Simulation summary

r2SCAN meta-GGA run on Ag₂Ga₄Mg₃ (C2/m) finished: K0 = 66 GPa
r2SCAN meta-GGA run on Al₄CoSi₂Y₂ (I4/mmm) finished: K0 = 102 GPa
r2SCAN meta-GGA run on EuH₃Pd (Pm-3m) finished: K0 = 95 GPa
r2SCAN meta-GGA run on Au₉Hf (C2/m) finished: K0 = 156 GPa
r2SCAN meta-GGA run on NbO₈Sb₃ (Pc) finished: K0 = 91 GPa
r2SCAN+U run on huntite-type samarium iron borate finished: K0 = 181 GPa
r2SCAN meta-GGA run on Mg5TiIr6 (Immm) finished: K0 = 171 GPa
r2SCAN+rVV10 run on EuCl3 (P21/m) finished: K0 = 38 GPa
r2SCAN meta-GGA run on CuNi₇Pt₂ (P-1) finished: K0 = 201 GPa
r2SCAN meta-GGA run on chalcopyrite As₂BeGe finished: K0 = 77 GPa
r2SCAN meta-GGA run on AlMo₈V₂ (C2/m) finished: K0 = 239 GPa
r2SCAN meta-GGA run on Cu₃FeZn₄ (P4/mmm) finished: K0 = 134 GPa
r2SCAN meta-GGA run on Ca2LaSbO6 (R-3) finished: K0 = 128 GPa
r2SCAN meta-GGA run on Ca₄Cu (C2/m) finished: K0 = 21 GPa
r2SCAN meta-GGA run on CoIr₃V₄ (I4/mmm) finished: K0 = 249 GPa
r2SCAN meta-GGA run on AsP₃S₄Y₈ (R-3m) finished: K0 = 91 GPa
r2SCAN meta-GGA run on Ba2V2O7 (P-1) finished: K0 = 47 GPa
r2SCAN+rVV10 run on MnAsTe4 (P2/m) finished: K0 = 32 GPa
r2SCAN meta-GGA run on AlMg₃Sc₄ (P4/mmm) finished: K0 = 57 GPa
r2SCAN meta-GGA run on cobalt thiogallate (I-4) finished: K0 = 51 GPa
r2SCAN meta-GGA run on Ni₂RhSb₆ (P-31m) finished: K0 = 103 GPa
r2SCAN meta-GGA run on Pd₄Pt₃Zn₂ (C2/m) finished: K0 = 198 GPa
r2SCAN+rVV10 run on Bi₄TeY₅ (I4/m) finished: K0 = 62 GPa
r2SCAN+U run on Bi2V3(PO4)6 (P1) finished: K0 = 68 GPa